Simulation summary

Crystal; Space group; Case; Functional; Remark; Result
amorphous In-Ga-Zn-O (In:Ga:Zn = 1:4:1); -; "Zn atom (bonded to 5 O; to 4 O without the defect; 2.73 Å from the defect) at interstitial H (charge -1; as a hydroxyl; nearest metals Ga at 2.5 Å, Zn at 2.5 Å, Ga at 2.5 Å, Ga at 2.5 Å and Ga at 2.7 Å)"; r2SCAN meta-GGA; "not checked against measurements; a learned potential made the glass; metals trap two of the electrons, and in HSE06 such forms are almost never as stable as charge +1; includes a lasting rearrangement of the glass; without the cell's charged background, about 0.2 eV higher per unit of positive charge; with the core hole its sign may differ"; "initial-state Zn 1s binding-energy shift (relative to its element's mean in the defect-free film) 0.02 eV; initial-state Zn 1s binding-energy shift (relative to the same atom without the defect) -0.05 eV"
monoclinic ZrO2 (P21/c) alloyed with Y and Mo at 6.25% and 3.12% of the metal sites, respectively; -; no applied stress, one SQS realization with cell contents Zr29Y2MoO64; r2SCAN+rVV10; not checked against measurements; calculated band gap (counting any defect levels) 2.18 eV
bixbyite indium oxide; -; defect pair of Ti on the In site and N on the O site, charge +2, on the In site with 6 O at 2.13 to 2.23 Å, atom: Ti with 1 N at 1.93 Å and 5 O at 1.98 to 2.06 Å, part of the defect; HSE06 ΔSCF on r2SCAN geometries; such values missed their lab check, which had only other elements; core-level Ti 2p binding-energy shift (relative to Ti on In's site at charge +1) -0.44 eV
bare amorphous InGaZnO4; -; "band of the umbrella of CH3 bonded to Ga (mixed with the umbrella of CH3 bonded to two Zn; one mode per cell) at the reacting site after the step AlMe2* → AlMe* + Me* (earlier: AlMe3 monomer dissociates at its bond to Me), 1.2 nm² supercell"; DFT (PBEsol); "such values missed their lab check in r2SCAN+rVV10; one small patch, and a learned potential made the glass; the product may have lower forms"; harmonic wavenumber 1170 cm-1
amorphous In-Ga-Zn-O (In:Ga:Zn = 3:2:1); -; "Ga atom (bonded to 4 O; 3.93 Å from the defect) at interstitial H (charge -1; as H on metal; nearest metals Ga at 1.5 Å, In at 2.3 Å, Ga at 3.4 Å, Ga at 3.7 Å and Zn at 3.8 Å)"; r2SCAN meta-GGA; "not checked against measurements; a learned potential made the glass; usually not the lowest form at this charge; includes a lasting rearrangement of the glass; without the cell's charged background, about 0.2 eV higher per unit of positive charge; with the core hole its sign may differ"; "initial-state Ga 1s binding-energy shift (relative to its element's mean in the defect-free film) 0.24 eV; initial-state Ga 1s binding-energy shift (relative to the same atom without the defect) 0.01 eV"
rutile GeO2; P42/mnm; vacancy of O next to a vacancy of O, charge +1, spin 1/2, about C2h symmetry, nucleus: O with 3 Ge at 1.87 to 1.88 Å, 4.36 Å from the atom with the most spin, mean of 4 alike; r2SCAN on HSE06 geometries; in a test radical the isotropic part was over 25% off the all-electron value; "isotropic ¹⁷O hyperfine coupling a -5.59 MHz; axial ¹⁷O hyperfine coupling b (A∥ = a + 2b) -0.79 MHz"
AlN(10-10) fully covered with Al–OH and N–H groups (one adsorbate per top-layer Al or N); -; band of the O-H stretch of hydrogen-bonded OH bonded to Al and Hf (one mode per cell) at the reacting site after the step O-H* + Hf(NMe2)4 → O-Hf(NMe2)3* + HNMe2, 0.9 nm² supercell; rev-vdW-DF2; the product may have lower forms; harmonic wavenumber 3387 cm-1
W_Hf point defect close to the interface of amorphous HfO2 on amorphous InGaZn4O7; -; a-HfO2 side, 0.6 Å from interface 1, site with 5 O nearest neighbors; HSE06 hybrid DFT; "one site in one model; this method missed its lab check"; isotropic W-183 hyperfine coupling of the atom with the most spin (charge state +1) -125.6 MHz
HfZrO4 (HZO); Pc; defect pair of Ta on the Hf site and Si on the Hf site, ordered alloy, ground-state structure in each charge state; HSE06 hybrid DFT; not checked against measurements; "relaxation volume (charge +1, Fermi level at the valence band top) -2.2 Å³; relaxation volume (charge +1, Fermi level at the conduction band bottom) -0.5 Å³; slope of the formation energy with tensile biaxial strain in the (001) plane (charge +1, Fermi level at the valence band top) -57 meV/%; slope of the formation energy with tensile strain under uniaxial stress along [100] (charge +1, Fermi level at the valence band top) -96 meV/%"
the reaction CH3OH* → CH3O* + H* on Al/Cu-terminated θ-CuAl2(101); -; -; harmonic transition-state theory on RPBE//rev-vdW-DF2; -; "log10 of the forward rate constant in s⁻¹ (200 °C) 9.1; log10 of the forward rate constant in s⁻¹ (300 °C) 9.7; log10 of the forward rate constant in s⁻¹ (400 °C) 10.2; log10 of the backward rate constant in s⁻¹ (300 °C, per site at unit coverages) 2.7; log10 of the reaction probability per collision from the gas (300 °C) -4.6"
Pd on Zr's site in amorphous Ni50Zr50; -; mean over sites; RPBE on r2SCAN geometries; "not checked against measurements; a learned potential made the glass; only 1 site gave a value; sites were chosen for an easy hop of the host's atom"; "binding energy to a neighbouring Zr vacancy (positive if they attract) -0.21 eV; barrier to hop into a neighbouring Zr vacancy 0.52 eV"
β-Si3N4(0001) (NH2: 6.0 nm⁻², NH: 6.0 nm⁻²); -; "band of the bend of NH bonded to two Si (the 2nd highest in wavenumber of 4 such; one mode per cell) at the reacting site after the step N-H* + SiCl4 → N-SiCl3* + HCl, 1.5 nm² supercell"; r2SCAN+rVV10; "such values missed their lab check in r2SCAN+rVV10; the product may have lower forms"; "harmonic wavenumber 1226 cm-1; harmonic wavenumber with D in place of H 1013 cm-1"
wurtzite GaN; P63mc; As on N's site next to F on N's site, charge +1, spin 1/2, about C1 symmetry, nucleus: Ga with 4 N at 1.94 to 1.96 Å, 3.15 Å from the atom with the most spin; PBEsol on HSE06 geometries; this charge is never the stable one; "quadrupole coupling eQVzz/h of ⁶⁹Ga 5.35 MHz; net spin on the atom (in its Voronoi cell) 0.008 electrons"
rutile SnO2; P42/mnm; Rh on Sn's site, charge +1, spin 1, about D2h symmetry, nucleus: O with 1 Rh at 1.96 Å and 2 Sn at 2.10 to 2.13 Å, 1.96 Å from the atom with the most spin, mean of 4 alike; DD-PBE0 on HSE06 geometries; -; "isotropic ¹⁷O hyperfine coupling a -6.11 MHz; axial ¹⁷O hyperfine coupling b (A∥ = a + 2b) -11.3 MHz; net spin on the atom (in its Voronoi cell) 0.122 electrons"
180° domain wall on (010) in ferroelectric orthorhombic Pca2_1 Hf0.5Zr0.5O2 with Fe substituted for Hf at the wall; -; wall: locally Pbca with tetragonal pattern reversed and polar layers in register, cation order: alternating planes along c, charge: -1, defect position: (0, 0, 0) in nonpolar parent cell, wall area per defect: 53 Å²; LDA on r2SCAN+rVV10 geometries; "not checked against measurements; uncorrected for its images' field, which can attract the wall"; "binding energy to the wall (positive if they attract) 0.002 eV; size of its energy difference between the two domains 0.001 eV"
gaseous SeCl(NEt2); -; name: chloro(diethylamido)selenium; r2SCAN-D4//ωB97X-D3(BJ); "not checked against measurements; an electronic state is unsure"; anion vertical detachment energy (the anion is in loosely held pieces) 3.72 eV
gas-phase formation of Ta(CH3)2Cl3 and CH4 from Ta(CH3)3Cl2 and HCl by protonolysis; -; -; ωB97X-D3(BJ); -; "reaction entropy at 298 K and 1 bar -6.7 J/(mol K); zero-point contribution to the reaction enthalpy 12.1 kJ/mol"
amorphous In-Ga-Zn-O (In:Ga:Zn = 2:1:2); -; O atom (bonded to 2 In and 2 Zn at 1.95 to 2.20 Å), pristine structure from quench run 5; r2SCAN with semicore states; "such values missed their lab check; a learned potential made the glass"; quadrupole coupling C_Q of ¹⁷O 2.44 MHz
SiH3Cl* dissociation to SiH3* + Cl* on the (112) face of Si-terminated tetragonal MoSi2 carrying 4.0 N(CH3)2 per nm²; -; 1.24 nm² surface supercell; RPBE//rev-vdW-DF2; "not checked against measurements; an adsorbed state may be short-lived"; reaction energy (each species adsorbed separately) 0.21 eV
AlH(CH3)2* dissociation into AlH(CH3)* and CH3* on the Al/Ru-terminated RuAl(110) surface; -; -; rev-vdW-DF2; this method puts whole depositions too far uphill; reaction energy (each species adsorbed separately) -0.41 eV
1L-ZrS2 on polar 1L-CuBiP2S6; -; √3×√3 overlayer rotated by 30° on a 1×1 polar layer strained to match it, the polar layer's out-of-plane polarization pointing away from ZrS2, which sits on the face lacking Cu; optB86b-vdW; not checked against measurements; "interlayer spacing between the facing atomic planes 3.010 Å; electrostatic potential step (vacuum above minus below) -0.364 V"
gas-phase dissociative ionization e⁻ + PPhCl2 → PCl2 + Ph⁺ + 2 e⁻; -; -; CCSD(T)//ωB97X-D3(BJ); not checked against measurements; thermochemical threshold energy at 0 K 11.70 eV
zincblende silicon carbide; -; defect pair of H at an interstitial site and N on the C site, 3C polytype, charge 0, C2v symmetry, local vibrational mode: the 4th highest of 4, in a phonon gap; r2SCAN meta-GGA; -; "share of the mode's kinetic energy (on the defect's N) 0.67; share of the mode's kinetic energy (on a Si 1.85 Å from the defect's N, the higher in share of 2 such) 0.08; share of the mode's kinetic energy (on a Si 1.85 Å from the defect's N, the lower in share of 2 such) 0.08; angle of the motion from a ⟨110⟩ direction (for the defect's N) 0 degrees"
the aqueous cleavage of the Si-O bond of Si(NH2)(OH)2-OSiH3 (a cluster model of silicon oxynitride) by OH⁻ with N(CH3)4⁺; -; 3 further explicit waters, etchant at 1 mol/L, its parts already together, associative path; ωB97M-V/SMD//B3LYP-D4; "this method missed its lab check; the change with temperature is unreliable"; "Gibbs energy barrier at 80 °C (largest rise from the reactants or any minimum reached first) 51.0 kJ/mol; log10 of the Eyring rate per bond in s⁻¹ (80 °C, 1 mol/L of preassociated etchant) 5.3"
the gas-phase ion-pair formation e⁻ + Ge(NH2)(dmamp) → Ge(NH2)⁻ + dmamp⁺ (rearranged) + e⁻; -; dmamp: 1-dimethylamino-2-methyl-2-propoxo; B2GP-PLYP-D3(BJ)//ωB97X-D3(BJ); not checked against measurements; thermochemical threshold energy at 0 K 8.69 eV
amorphous In-Ga-Zn oxide (In:Ga:Zn = 1:3:2); -; Ga atom (bonded to 4 O at 1.83 to 1.88 Å), defect-free, quenched sample 6; r2SCAN with semicore states; "such values missed their lab check; a learned potential made the glass"; quadrupole coupling C_Q of ⁷¹Ga -19.2 MHz
NbB2 (niobium diboride); P6/mmm; H_i migration, slowest axis [001], without tunneling correction; PBEsol + harmonic transition-state theory on rescaled r2SCAN geometries and vibrations; "not checked against measurements; the real crystal is probably full of vacancies, unlike this ideal one; most of the impurity would be trapped at vacancies, so a measured diffusivity would be lower"; "log10 of the diffusivity in m²/s (100 °C) -22.7; log10 of the diffusivity in m²/s (400 °C) -15.1; log10 of the diffusivity in m²/s (800 °C) -11.7; activation energy of diffusion (Arrhenius slope at 400 °C) 1.25 eV; log10 of the diffusion prefactor D0 in m²/s (400 °C) -5.8"
amorphous oxide of In and Ga in the atomic ratio 1:5; -; "O atom (bonded to 3 Ga; to 1 In and 3 Ga without the defect; 3.64 Å from the defect) at an O vacancy (charge 0; the missing O was bonded to 1 In and 2 Ga; nearest metals In at 1.4 Å, Ga at 1.5 Å, Ga at 2.5 Å, In at 3.4 Å and Ga at 3.6 Å)"; HSE06 on r2SCAN geometries; "such values missed their lab check; a learned potential made the glass"; quadrupole coupling C_Q of ¹⁷O 5.72 MHz
NiCl2(10-14) with an extra NiCl2 formula unit; -; reaction Ni* + 2 Cl* + HNMe2(g) → NiCl(NMe2)(g) + HCl(g) at the added Ni atom (originally bonded to 4 Cl), surface unit cell of 1.44 nm²; r2SCAN+rVV10; this method missed its lab check on which materials etch; overall reaction energy per atom removed 2.14 eV
alpha-alumina; -; defect pair of H at an interstitial site and Zn on the Al site, charge -1, spin 1/2, about C3 symmetry, nucleus: O with 4 Al at 1.82 to 2.03 Å, 4.27 Å from the atom with the most spin, mean of 3 alike; HSE06 hybrid DFT; this charge is never the stable one; "isotropic ¹⁷O hyperfine coupling a -2.07 MHz; axial ¹⁷O hyperfine coupling b (A∥ = a + 2b) -0.45 MHz; quadrupole coupling eQVzz/h of ¹⁷O 2.21 MHz; field-gradient asymmetry η 0.84; net spin on the atom (in its Voronoi cell) 0.002 electrons; net p spin on the atom (in its PAW sphere) 0.002 electrons"
quartz (silica); P3_221; defect pair of Cu at an interstitial site and C on the O site, lowest-energy structure taken separately for each charge; HSEsol; not checked against measurements; relaxation volume (charge 0) 26.8 Å³
amorphous HfO2 with 6.7 OH per nm²; -; band of the Hf-Cl stretch of Cl bonded to Hf (one mode per cell) at the reacting site after the step O-H* + O-HfCl3* → (O)2HfCl2* + HCl (earlier: HfCl4 binds at O-H and loses Cl as HCl), 1.2 nm² cell; r2SCAN+rVV10; "not checked against measurements; one small patch, and a learned potential made the glass; the product may have lower forms; less sure, as it couples to atoms that were held"; infrared intensity (per cell, field normal to the surface) 16 km/mol